r2SCAN run on Co2GeMn (Fm-3m, no. 225), (111) surface, terminated by a half layer of Co over Ge finished: work function φ = 4.22 eV
r2SCAN run on CSnTi3 (Cmcm, no. 63), (010) surface, terminated by Sn over 2 Ti finished: tensile surface stress τ averaged over in-plane directions = 2.3 N/m
r2SCAN with HSE06 band edges run on Ga2S3 (Imm2, no. 44), H at an interstitial site (H_i), in the growth limit that most favours this defect finished: formation energy (charge +1, Fermi level at VBM) = -0.24 eV, formation energy (charge -1, Fermi level at VBM) = 3.49 eV
r2SCAN run on HfMnTi2 (Immm, no. 71), (001) surface, terminated by Ti over HfMn finished: γ_surf = 2.36 J/m^2
r2SCAN with HSE06 band edges run on Mg3S4Zn (P-43m, no. 215), N at the S position (N_S) finished: unpaired electron count at charge +3 = 0.00, unpaired electron count at charge +2 = 1, unpaired electron count at charge +1 = 0.00, unpaired electron count at charge 0 = 1, unpaired electron count at charge -1 = 0.00
r2SCAN with HSE06 band edges run on As4Cd2Si (Pnma, no. 62) finished: p-type pinning energy E_pin(p) − E_VBM = -0.55 eV, n-type doping limit (E_CBM − E_F) = 0.07 eV
r2SCAN run on MoPt2-type Pt2W, (001) surface, terminated by Pt over W finished: γ_surf = 2.53 J/m^2
r2SCAN+rVV10 with HSE06 band edges run on AlCuSe4Sn (I-4, no. 82), Si at the Al position (Si_Al) finished: transition level (−/+) above E_v = 1.38 eV, transition level (−/+) below E_c = 0.20 eV
r2SCAN run on CuMgP (Pnma, no. 62), neutral vacant Cu site (Va_Cu), Cu-rich limit finished: defect formation energy = -0.07 eV
r2SCAN with HSE06 band edges run on O22Sn5W8 (P63/m, no. 176), vacant W site (Va_W), Wyckoff position 12i (0.06, 0.22, 0.56) (remark: further charges may be stable) finished: ZPL for capture of a valence-band hole (initial charge state -1) = 1.23 eV, reorganisation energy λ for hole capture by a centre of charge -1 = 0.47 eV, mean phonon energy E_ph for capture of a hole by the -1 charge state = 55 meV, lower limit on the Huang–Rhys factor for hole capture by a center of charge -1 = 8.5, classical NMP hole-capture barrier (initial charge state -1) = 0.31 eV, peak photon energy emitted if hole capture by the -1 charge state is radiative = 0.76 eV
r2SCAN with HSE06 band edges run on As2O7Zn2 (C2/c, no. 15), vacant As site (Va_As), frac. coords [0.1, 0.0, 0.31], Wyckoff symbol 8f finished: triple donor level (2+/3+) above E_v = 0.54 eV, triple donor level (2+/3+) below E_c = 3.66 eV, double donor level (+/2+) above E_v = 1.48 eV, double donor level (+/2+) below E_c = 2.72 eV, transition level (−/+) above E_v = 1.75 eV, transition level (−/+) below E_c = 2.44 eV
DD-RSH-CAM run on orthorhombic La2O5Ti, H at an interstitial site (H_i) finished: transition level (−/+) above E_v = 4.37 eV, transition level (−/+) below E_c = 2.40 eV
r2SCAN run on NTi4Zr (C2/c, no. 15), (001) surface, terminated by Ti over Ti and N finished: work function φ = 3.08 eV
HSE06 run on CaMg2N2 (P-3m1, no. 164), Al at the Mg position (Al_Mg) finished: donor level (0/+) above E_v = 3.24 eV, donor ionization energy (0/+) = 0.01 eV
r2SCAN+rVV10 with HSE06 band edges run on K2Mg2AsP (P4mm), O on P's site finished: unpaired electron count at charge +1 = 0.00, unpaired electron count at charge 0 = 1
r2SCAN run on In4Rh2Y5 (Pbam, no. 55), (010) surface, terminated by a half layer of Y over In finished: work function φ = 3.39 eV
r2SCAN run on Ca5Ga2N4 (Cmce, no. 64), (001) surface, terminated by a half layer of Ca over CaN finished: work function φ = 2.46 eV
HSE06 run on InF2 (C2/c), (111) surface, ending in F over F and F, from the bulk band edges finished: ionization potential = 5.83 eV
r2SCAN+rVV10 run on MgSe2Zn (Pmn21, no. 31), (010) surface, terminated by ZnSe over MgSe finished: tensile surface stress τ averaged over in-plane directions = 0.1 N/m
HSE06 run on PbSnTe2 (R-3m, no. 166), (0001) surface, terminated by a half layer of Pb over Te, from the bulk band edges finished: ionization potential = 3.85 eV
r2SCAN+rVV10 with HSE06 band edges run on ilmenite-type O3SnTi, Sb at the Sn position (Sb_Sn) (remark: further charges may be stable) finished: donor level (0/+) above E_v = 1.36 eV, donor ionization energy (0/+) = 0.53 eV
r2SCAN+rVV10 with HSE06 band edges run on Mg3Se4Zn (P-43m, no. 215), Se-on-Zn antisite (Se_Zn) finished: unpaired electron count at charge +2 = 0.00, unpaired electron count at charge +1 = 1, unpaired electron count at charge 0 = 0.00, unpaired electron count at charge -1 = 1, unpaired electron count at charge -2 = 0.00
r2SCAN run on GdGa0.25Sc0.75O3 (Pnma, no. 62), random substitutional alloy finished: average Ga–O nearest-neighbor distance = 2.02 Å, average Sc–O nearest-neighbor distance = 2.09 Å
r2SCAN+rVV10 with HSE06 band edges run on Mg2SeTe (I-42d, no. 122), vacant Mg site (Va_Mg) finished: no-phonon line energy for electron trapping by the defect in charge state -1 = 1.33 eV, Franck–Condon relaxation energy on electron trapping by the -1 charge state = 0.43 eV, mean phonon energy E_ph for capture of an electron by the -1 charge state = 26 meV, Huang–Rhys factor (lower bound) for electron capture in the -1 charge state = 16.3, configuration-coordinate crossing-point barrier for electron capture by the -1 charge state = 0.47 eV, photoluminescence peak energy for radiative recombination of a conduction-band electron with the defect in charge state -1 = 0.90 eV
r2SCAN with HSE06 band edges run on B21H18K (C2, no. 5), vacant H site (Va_H), on the 4c site with fractional coordinates (0.24, 0.78, 0.23) finished: unpaired electron count at charge +1 = 0.00, unpaired electron count at charge 0 = 1, unpaired electron count at charge -1 = 0.00
r2SCAN with HSE06 band edges run on GeO6SbSc (P42nm, no. 102), Si at the Sb position (Si_Sb), in the growth limit that most favours this defect (remark: further charges may be stable) finished: formation energy (charge +1, Fermi level at VBM) = 3.62 eV, formation energy (charge 0, Fermi level at VBM) = 3.02 eV, formation energy (charge -1, Fermi level at VBM) = 4.17 eV
r2SCAN with HSE06 band edges run on CeSiO4 (I41/amd), P on Si's site, in the growth that favours it most (remark: further charges may be stable; Its formation energy is below zero at every Fermi level, so either the crystal takes up this defect in bulk, or a competing phase that would limit it isn't listed) finished: defect formation energy at mid-gap = -1.18 eV
r2SCAN with HSE06 band edges run on half-Heusler NiSnZr, N at the Sn position (N_Sn) (remark: further charges may be stable) finished: no-phonon line energy for electron trapping by the defect in charge state +1 = 0.30 eV, Franck–Condon relaxation energy on electron trapping by the +1 charge state = 0.10 eV, photoluminescence peak energy for radiative recombination of a conduction-band electron with the defect in charge state +1 = 0.20 eV, emission FWHM at room temperature for electron capture in charge state +1 = 0.17 eV
PBE0 run on alpha-Al2O3, vacant Al site neighboring C at the Al position (Va_Al–C_Al) finished: triple donor level (2+/3+) above E_v = 0.58 eV, double donor level (+/2+) above E_v = 1.13 eV, donor level (0/+) above E_v = 1.49 eV, acceptor ionization energy (−/0) = 1.80 eV, double acceptor level (2−/−) above E_v = 2.10 eV
r2SCAN+rVV10 run on F2ORu (Immm, no. 71) finished: exfoliation energy = 22.6 meV/Å^2, E_exf per atom = 64 meV per atom, ionisation energy I of the free-standing layer = 6.98 eV, monolayer EA = 6.12 eV
HSE06 run on Al2As3In (Cc, no. 9), vacant In site (Va_In) (remark: further charges may be stable) finished: transition level (−/+) above E_v = 0.92 eV, transition level (−/+) below E_c = 1.12 eV, double acceptor level (2−/−) above E_v = 0.92 eV, double acceptor level (2−/−) below E_c = 1.12 eV, triple acceptor level (3−/2−) above E_v = 1.26 eV, triple acceptor level (3−/2−) below E_c = 0.78 eV
r2SCAN run on HgMgO2 (R-3m, no. 166), (01-12) surface, terminated by O over MgHg finished: calculated surface bandgap E_g = 2.40 eV